Computed values

When a 2D form of ZrTe is calculated with DFT-HSE06 (remark: doubtful), the electron affinity is 3.66 eV. We ran vdW-DF-cx on LaYCu2O2Te2 in P4mm and found that its computed widest gap near the Fermi level is 1.202 eV and its computed gap between filled and empty levels is 1.202 eV. We ran DFT-PBEsol on CoRh4 in No. 12 and found that its net moment is 0.37 μB per atom. When PtTi2Si2 in No. 127 is calculated with DFT-PBEsol, the lowest optical phonon at the zone centre (negative if imaginary) is 83.45 cm⁻¹. When the point defect V_Si^{0} (site 4 of 5) in SnSi5CGe5 in No. 8 (calculated in a cell of 36 atoms) is calculated with HISS, the density of states within about 0.4 eV of the Fermi level is 0.140 states/eV per atom. We ran PBEsol+DMFT on Fe6YSi6 in No. 191 and found that its computed band gap is 0.00 eV. We ran DFT (LDA) on Ir4MgZnAl2 in I4/mmm and found that its density of states within about 0.4 eV of the Fermi level is 0.366 states/eV per atom and its energy of mixing from Ir2ZnAl and Ir2MgAl in the P4/mmm structure is -5.524 meV/atom. We ran DFT-PBEsol on Zn2AuTi in No. 216 (remark: without LO-TO splitting) and found that its top optical phonon is 219 cm⁻¹. We ran r2SCAN+SOC on the point defect V_Sb^{0} in Zr5Sb3Se in No. 193 (36 atoms per supercell, pure elements as reference) (remark: doubtful: it includes the strain energy of another functional's geometry) and found that its defect formation energy is 3.07 eV. We ran PET-OMAD-S (machine-learned potential) on the (001) surface of CrB-type SrGe in Cmcm (18.6 Å film) and found that its surface energy is 0.63 J/m². We ran DFT-r2SCAN on the point defect Al_Ga in GaNaGeO4 in No. 82 (1 out of 5) (remark: doubtful) and found that its substitution energy is -3.11 eV. When Al2InN3 in No. 31 is calculated with DFT-r2SCAN, the volume is 11.9 Å³ per atom.